* uncovered (111) face of iridium, surface Ir atom (bonded to 9 Ir, and to Ru of the adsorbate; 0.1 Å above the adsorbate-free surface's top heavy atom; one of 3 alike) beside the adsorbed product of the step RuCp2 → Ru(C5H5)* + C5H5*, areal coverage of 0.98 per square nanometer: PBEsol ΔSCF on r2SCAN+rVV10 geometries (remark: its lab check passed, but had no case like this; the product may have lower forms) Fermi-referenced Ir 4f7/2 XPS binding energy calibrated to a single measured peak 60.53 eV, XPS chemical shift of Ir 4f7/2 from the substrate component -0.27 eV